Computed values

formula; system; theory; remark; initial-state ΔBE(O 1s) vs. the O mean in the defect-free film [eV]; initial-state chemical shift of the O 1s XPS binding energy from the same atom's defect-free value [eV]
a-Ga-Zn-O (cation ratio Ga:Zn = 2:1); "O atom (bonded to 2 Ga and 1 Zn; 2.64 Å from the defect) at an O vacancy holding one H (charge +1; as H on metal; the missing O was bonded to 3 Ga; nearest metals Ga at 1.6 Å, Ga at 2.7 Å, Ga at 3.2 Å, Ga at 3.4 Å and Zn at 3.4 Å)"; r²SCAN; "not checked against measurements; a learned potential made the glass; without the cell's charged background, about 0.2 eV higher per unit of positive charge; with the core hole its sign may differ"; -0.40; 0.11
amorphous 3:1:1 indium-gallium-zinc oxide; "O atom (bonded to 3 In and 1 Zn; 3.66 Å from the defect) at an O vacancy holding one H (charge -1; as H on metal; the missing O was bonded to 2 In and 2 Zn; nearest metals Zn at 1.9 Å, In at 2.2 Å, In at 2.3 Å, Zn at 2.3 Å and Zn at 3.0 Å)"; r²SCAN; "not checked against measurements; a learned potential made the glass; it may ionize in a larger cell; metals trap two of the electrons, and in HSE06 such forms are almost never as stable as charge +1; without the cell's charged background, about 0.2 eV higher per unit of positive charge; with the core hole its sign may differ"; -0.23; 0.10
amorphous In-Ga-Zn oxide (In:Ga:Zn = 4:1:1); "O atom (bonded to 3 In; to 3 In and 1 Ga without the defect; 2.87 Å from the defect) at an O vacancy with one H 4.2 Å away (charge -1; as H on metal; the missing O was bonded to 1 In and 2 Ga; the metals nearest to the vacant site are Zn at 1.7 Å, In at 1.8 Å, In at 2.3 Å, In at 2.4 Å and Ga at 3.5 Å)"; r²SCAN; "not checked against measurements; a learned potential made the glass; metals trap two of the electrons, and in HSE06 such forms are almost never as stable as charge +1; without the cell's charged background, about 0.2 eV higher per unit of positive charge; with the core hole its sign may differ"; -0.38; -0.13
amorphous Ga-Zn oxide (Ga:Zn = 1:2); "O atom (bonded to 1 Ga and 3 Zn; 3.41 Å from the defect) at interstitial H (charge +1; as a hydroxyl; nearest metals Zn at 2.3 Å, Zn at 2.4 Å, Ga at 2.5 Å, Zn at 2.8 Å and Zn at 3.0 Å)"; r²SCAN; "not checked against measurements; a learned potential made the glass; without the cell's charged background, about 0.2 eV higher per unit of positive charge; with the core hole its sign may differ"; 0.29; -0.06
a-In-Ga-O (cation ratio In:Ga = 1:1); "O atom (neighbours Ga at 1.86 Å (which has 4 O), Ga at 1.96 Å (4 O), In at 2.06 Å (6 O); 3.01 Å from the defect) at an O vacancy with one H 2.1 Å away (charge -1; as H on metal; the missing O was bonded to 2 In and 1 Ga; the metals nearest to the vacant site are Ga at 1.6 Å, In at 2.0 Å, In at 2.2 Å, In at 3.7 Å and Ga at 3.7 Å)"; r²SCAN; "not checked against measurements; a learned potential made the glass; it may ionize in a larger cell; metals trap two of the electrons, and in HSE06 such forms are almost never as stable as charge +1; without the cell's charged background, about 0.2 eV higher per unit of positive charge; with the core hole its sign may differ"; -0.37; -0.39
a-In-Zn-O (cation ratio In:Zn = 1:2); "O atom (bonded to 1 In and 3 Zn; 3.40 Å from the defect) at an O vacancy (charge +2; the missing O was bonded to 1 In and 3 Zn; nearest metals Zn at 2.5 Å, In at 2.8 Å, Zn at 2.9 Å, Zn at 3.0 Å and Zn at 3.1 Å)"; r²SCAN; "not checked against measurements; a learned potential made the glass; without the cell's charged background, about 0.2 eV higher per unit of positive charge; with the core hole its sign may differ"; -0.13; -0.07
amorphous In-Ga-Zn oxide (In:Ga:Zn = 3:2:1); "O atom (bonded to 1 In and 2 Ga; 2.20 Å from the defect) at interstitial H (charge -1; as a hydroxyl; nearest metals Ga at 2.3 Å, Ga at 2.6 Å, Zn at 2.6 Å, Ga at 2.7 Å and In at 2.9 Å)"; r²SCAN; "not checked against measurements; a learned potential made the glass; it may ionize in a larger cell; metals trap two of the electrons, and in HSE06 such forms are almost never as stable as charge +1; without the cell's charged background, about 0.2 eV higher per unit of positive charge; with the core hole its sign may differ"; 0.39; 0.13
amorphous 1:1:2 indium-gallium-zinc oxide; "O atom (bonded to 1 In, 1 Ga and 1 Zn; 2.72 Å from the defect) at an O vacancy holding one H (charge -1; as H on metal; the missing O was bonded to 1 Ga and 2 Zn; nearest metals Zn at 1.6 Å, Ga at 1.7 Å, Zn at 2.1 Å, Zn at 3.2 Å and Ga at 3.3 Å)"; r²SCAN; "not checked against measurements; a learned potential made the glass; it may ionize in a larger cell; metals trap two of the electrons, and in HSE06 such forms are almost never as stable as charge +1; without the cell's charged background, about 0.2 eV higher per unit of positive charge; with the core hole its sign may differ"; 0.00; -0.22
a-In-Ga-O (cation ratio In:Ga = 1:5); "O atom (bonded to 3 Ga; 2.55 Å from the defect) at an O vacancy holding one H (charge +1; as H on metal; the missing O was bonded to 1 In and 2 Ga; nearest metals Ga at 1.7 Å, In at 2.2 Å, Ga at 2.8 Å, Ga at 3.0 Å and Ga at 3.3 Å)"; r²SCAN; "not checked against measurements; a learned potential made the glass; includes a lasting rearrangement of the glass; without the cell's charged background, about 0.2 eV higher per unit of positive charge; with the core hole its sign may differ"; 0.25; 0.29
amorphous 3:1:2 indium-gallium-zinc oxide; "O atom (bonded to 1 Ga and 2 Zn; 2.82 Å from the defect) at an O vacancy with one H 2.8 Å away (charge -1; as H on metal; the missing O was bonded to 2 In, 1 Ga and 1 Zn; the metals nearest to the vacant site are In at 1.5 Å, In at 2.1 Å, Zn at 2.2 Å, Ga at 2.2 Å and Ga at 3.4 Å)"; r²SCAN; "not checked against measurements; a learned potential made the glass; metals trap two of the electrons, and in HSE06 such forms are almost never as stable as charge +1; without the cell's charged background, about 0.2 eV higher per unit of positive charge; with the core hole its sign may differ"; -0.05; -0.04
a-In-Zn-O (cation ratio In:Zn = 1:5); "O atom (bonded to 3 In and 1 Zn; 3.78 Å from the defect) at interstitial H (charge +1; as a hydroxyl; nearest metals Zn at 2.4 Å, Zn at 2.5 Å, Zn at 2.5 Å, Zn at 2.6 Å and Zn at 2.6 Å)"; r²SCAN; "not checked against measurements; a learned potential made the glass; includes a lasting rearrangement of the glass; without the cell's charged background, about 0.2 eV higher per unit of positive charge; with the core hole its sign may differ"; 0.34; -0.13
amorphous 2:1:2 indium-gallium-zinc oxide; "O atom (bonded to 3 In; 3.01 Å from the defect) at interstitial H (charge -1; as H on metal; nearest metals Zn at 1.6 Å, Ga at 1.8 Å, In at 2.8 Å, In at 3.1 Å and In at 3.3 Å)"; r²SCAN; "not checked against measurements; a learned potential made the glass; usually not the lowest form at this charge; without the cell's charged background, about 0.2 eV higher per unit of positive charge; with the core hole its sign may differ"; -0.49; 0.00